SiO2 (amorphous, surface OH: 4.1 nm⁻²), band of the rock of CH3 bonded to Si (mixed with the symmetric Si-O stretch of O bonded to two Si; the highest in wavenumber of 3 such; 2 modes per cell) at the reacting site after the step O-H* + O-SiMe2(NMe2)* → (O)2SiMe2* + HNMe2 (earlier: SiMe2(NMe2)2 binds at O-H and loses NMe2 as HNMe2), cell area 1.5 nm²
functional: r2SCAN+rVV10
remark: such values missed their lab check in r2SCAN+rVV10; one small patch, and a learned potential made the glass; the product may have lower forms
minimum harmonic wavenumber among the band's modes: 872 cm⁻¹
upper end of the band's harmonic frequency range: 877 cm⁻¹

(2×1)-reconstructed Si(100) surface with each dimer atom capped by a single H, band of the skeletal bend at C bonded to three C and Ru (the higher in wavenumber of 2 such; 2 modes per cell) at the reacting site after the step Si-H* + Ru(EtCp)(dmpd) → Si-Ru(EtCp)* + Hdmpd (dmpd = 2,4-dimethylpentadienyl), cell area 1.2 nm²
functional: r2SCAN+rVV10
remark: the product may have lower forms
minimum harmonic wavenumber among the band's modes: 606 cm⁻¹
upper end of the band's harmonic frequency range: 631 cm⁻¹

β-Si3N4(0001) with NH2 and NH coverages of 6.0 and 6.0 nm⁻², band of the rock of CH3 bonded to C (mixed with the rock of CH3 bonded to N; the higher in wavenumber of 2 such; 2 modes per cell) at the reacting site before the step N-Hf(NH2)(NEtMe)2* + NH3 → N-Hf(NH2)2(NEtMe)* + HNEtMe (earlier: Hf(NEtMe)4 binds at N-H and loses NEtMe as HNEtMe, then NH3 replaces the grafted group's NEtMe with NH2, releasing HNEtMe), cell area 1.5 nm²
functional: r2SCAN+rVV10
remark: such values missed their lab check in r2SCAN+rVV10
minimum harmonic wavenumber among the band's modes: 1086 cm⁻¹
upper end of the band's harmonic frequency range: 1096 cm⁻¹

hydroxyl-covered (0001) face of alpha-Al2O3 with 15.3 bridged OH groups/nm², band of the rock of CH3 bonded to Si (mixed with the bend of OH bonded to two Al; the highest in wavenumber of 3 such; 3 modes per cell) at the reacting site before the step O-SiMe3* + AlMe3 → O-AlMe2* + SiMe4 (earlier: SiMe3(NMe2) binds at O-H and loses NMe2 as HNMe2), cell area 1.4 nm²
functional: r2SCAN+rVV10
remark: such values missed their lab check in r2SCAN+rVV10
minimum harmonic wavenumber among the band's modes: 808 cm⁻¹
upper end of the band's harmonic frequency range: 852 cm⁻¹